Calculated properties

the gas-phase dissociative electron attachment e⁻ + Si(NMe2)(OEt) → Si(OEt)⁻ + NMe2 was studied in ωB97M-V//ωB97X-D3(BJ) (remark: not checked against measurements), where its minimum energy thermochemically required for the reaction at 0 K equals 3.65 eV.
Within r2SCAN on HSE06 geometries, a cobalt-for-hafnium substitution in monoclinic hafnium oxide in P2$_1$/c (charge +2, spin 3/2, about C1 symmetry, nucleus: O with 1 Co at 1.90 Å and 3 Hf at 2.17 to 2.29 Å, 1.9 Å from the atom with the most spin) (remark: a lower, rearranged state exists; the ground state is unsure; in a test radical the isotropic part was over 25% off the all-electron value) is found to have a ¹⁷O hyperfine coupling (A$_{xx}$ + A$_{yy}$ + A$_{zz}$)/3 of 2.19 MHz and a ¹⁷O anisotropic HFCC A$_{aniso}$ (A∥ = A$_{iso}$ + 2A_aniso) of 2.81 MHz.
the vapor-phase elimination of atomic Br from TiBr$_2$ to give TiBr was studied in PBE0-D3(BJ)//ωB97X-D3(BJ) (remark: not checked against measurements), where its bond strength (BDE, 0 K) equals 4.31 eV.
The reaction Si-C + HBr → Si-Br + H-C of one molecule with one Si-C bond in hydrogenated amorphous silicon carbon nitride (SiCN:H) with 39 at.% H (model composition Si$_{36}$N$_{22}$C$_{28}$H$_{54}$) (attack at the Si of one SiN1C3 unit, 1.87 Å bond taken as typical, leaving C attached to 2 H and 2 Si at 105°, 113° and 117° to this bond) was studied in transition-state theory on r2SCAN+rVV10 (remark: not checked against measurements; the glass is a bond-switching model; other bonds change too; the highest of 2 saddles; no tunnelling or back reaction), where its common logarithm of the preexponential factor A in s⁻¹ (T = 25 °C, zero-point contribution included) equals 10.4, its log₁₀ k (k in s⁻¹, from the reactant complex, 400 °C) equals -6.7, its base-10 logarithm of the per-bond reaction rate in s⁻¹ under equilibrium with the gas phase (p = 1 bar, T = 400 °C) equals -10.0, its common logarithm of the preexponential factor A in s⁻¹ (T = 400 °C, zero-point contribution included) equals 11.1, its log₁₀ k (k in s⁻¹, from the reactant complex, 900 °C) equals 1.0 and its base-10 logarithm of the per-bond reaction rate in s⁻¹ under equilibrium with the gas phase (p = 1 bar, T = 900 °C) equals -3.4.
Interstitial Ti in HfZrO4 in P-1 (an ordered alloy) was studied in DD-RSH-CAM (remark: a lower state may be missing; less sure for a partly filled d or f shell; this method missed its lab check), where its E(4+/3+) - E$_{VBM}$ equals 2.93 eV, its E$_{CBM}$ - E(4+/3+) equals 3.59 eV, its E(3+/2+) - E$_{VBM}$ equals 3.99 eV, its E$_{CBM}$ - E(3+/2+) equals 2.53 eV, its E(2+/+) - E$_{VBM}$ equals 4.85 eV and its E$_{CBM}$ - E(2+/+) equals 1.67 eV.
Within GGA-PBEsol, the Σ17(410)[001] STGB in fcc Cu (remark: the same calculation in r2SCAN missed its lab check) is found to have a γ$_{GB}$ of 1.030 J m-2.
polar orthorhombic (Pca21) HfO2 with Y on 12.5% of the cation sites, Ce on 6.25% of the cation sites and compensating vacancies on 3.12% of the O sites (stress-free, one quasi-random Hf26Y4Ce2O62 cell) was studied in r²SCAN (remark: the polar phase is strongly distorted), where its average low-frequency dielectric constant at constant strain equals 26.9, its long-axis (a) static dielectric constant, strain-clamped equals 21.6, its static dielectric tensor component ε$_{22}$ at constant strain equals 27.2 and its ε$_c$ at fixed strain (static, polar axis) equals 31.9.
SnO2 (P42/mnm) with Cl on 1.56% of the O sites (8.6×10²⁰ cm⁻³) (periodic array of neutral dopants, at the undoped r2SCAN lattice, site symmetry mm2, no spin-orbit coupling) was studied in HSE06 on r2SCAN geometries (remark: this method missed its lab check; another form is close in energy, and other methods may prefer it), where its optical effective mass for E ∥ c (pure host, rigid bands, equal electron count) equals 0.316 m_0 and its in-plane (⊥ c) electron optical mass for the rigid-band host at equal carrier concentration equals 0.389 m_0.
the aqueous equilibrium [AlF4(H2O)2]⁻ + F⁻ ⇌ [AlF5(H2O)]²⁻ + H2O was studied in ωB97M-V/SMD//B3LYP-D4 with 12 explicit outer waters plus a DLPNO-CCSD(T) correction found without them (remark: the same calculation in ωB97M-V/SMD missed its lab check; the method's mean absolute error on like measurements is 2.3 log units), where its base-10 logarithm of the binding constant K at 25 °C equals -1.8.
gaseous TiF4(py) (name: tetrafluoro(pyridine)titanium) was studied in binary-encounter-Bethe (BEB) theory on Hartree-Fock orbitals with an ωB97M-V threshold (remark: not checked against measurements; Hartree-Fock's electronic state may differ from DFT's), where its electron-impact total ionization cross section (TICS) at 100 eV equals 16.7 Å², its electron-impact total ionization cross section (TICS) at 200 eV equals 14.6 Å², its electron-impact total ionization cross section (TICS) at 500 eV equals 9.31 Å² and its electron-impact total ionization cross section (TICS) at 1000 eV equals 5.84 Å².
The reaction [CHO2]* + Ru(tmm)(CO)3 → [CHO2]Ru(tmm)(CO)2* + CO (Ru(tmm)(CO)3 = tricarbonyl(trimethylenemethane)ruthenium) at a full inhibitor layer of HCOOH (bound by HCOOH + OH* → CHO2* + H2O; 1.4 per nm²) on methylated amorphous SiO2 (a model of SiOCH), with 2.8 Si-CH3 and 1.4 OH per nm² (1.45 nm² cell, gas at 10 Pa) was studied in transition-state theory on HSE06-D3(BJ)//r2SCAN+rVV10 (remark: not checked against measurements; an unconfirmed saddle; one patch of a glass that a learned potential made; the slab may have a lower form; with estimated vibrations), where its log10 of the rate constant from the adsorbed state in s⁻¹ at 250 °C equals -5.9.
The reaction O-H* + Ru(EtCp)2 → O-Ru(EtCp)* + EtCpH (Ru(EtCp)2 = bis(ethylcyclopentadienyl)ruthenium) at a full inhibitor layer of aniline (bound by aniline + OH* → C6H6N* + H2O; 2.3 per nm²), less one molecule per cell, on hydroxylated m-ZrO$_2$($\bar{1}$11) surface (4.5 bridging OH/nm²) (lateral cell area 1.33 nm², under 10 Pa of gas) was studied in transition-state theory on rev-vdW-DF2//r2SCAN+rVV10 (remark: not checked against measurements; an unconfirmed saddle; with estimated vibrations), where its activation energy of the reaction from the adsorbed state, from the local Arrhenius slope at 250 °C equals 2.22 eV, its log10 of the rate constant from the adsorbed state in s⁻¹ at 250 °C equals -8.9, its log10 of the backward rate constant (s⁻¹) at 250 °C equals 8.4 and its base-10 logarithm of the reactive sticking coefficient, 250 °C equals -18.2.
An In atom (bonded to 3 N) of gaseous tris(dimethylamido)indium (In(NMe2)3) (molecule in vacuo) was studied in PBEsol ΔSCF on r2SCAN+rVV10 geometries (remark: its lab check passed, but lacked some of these elements), where its In 3d5/2 BE shift (ref. In with 3 C neighbors in InMe3 gas) equals -0.44 eV.
A Si atom (bonded to H and 3 Cl) of intact adsorbed SiHCl3 on clean C54 TiSi$_2$(001) surface (at a coverage of 0.64/nm²) was studied in RPBE ΔSCF on r2SCAN+rVV10 geometries (remark: not checked against measurements; the thin slab distorts; the surface is metastable, as it has a lower form; at best metastable, as a reacted form is lower), where its Si 2p3/2 XPS chemical shift with respect to Si bound to H and 3 Cl in gas-phase SiHCl$_3$, aligned to the vacuum level by adding the adsorbate-free surface's work function equals -2.69 eV.
Within harmonic transition-state theory on r2SCAN+rVV10//rev-vdW-DF2, the dissociation step *Al(C$_2$H$_5$)$_3$F → *Al(C$_2$H$_5$)$_2$F + *C$_2$H$_5$ on the (110) facet of IrAl terminated by both Al and Ir (remark: the same calculation in rev-vdW-DF2 missed its lab check on barriers) is found to have a lg(k$_{rev}$/s⁻¹) at 300 °C, site-normalised, unit coverages of 5.0.
Within r2SCAN+rVV10, the etch step (*N)3Si(NH2) + HF(g) + HF(g) → (*N)2SiF(NH2) + *NH + HF(g) (HF breaking the Si-N back bond, with a second HF as the proton's relay) on β-Si$_3$N$_4$(10$\bar{1}$0) surface with 4.5 NH$_2$ groups and 4.5 NH groups per nm² (simulation cell of 1.32 nm²) (remark: not checked against measurements) is found to have a ΔE (separated reactants → separated products) of -0.52 eV, an E(separated products) − E(separated reactants) at the best site found of -0.85 eV and a reaction energy from separated reactants to adsorbed products of -1.48 eV.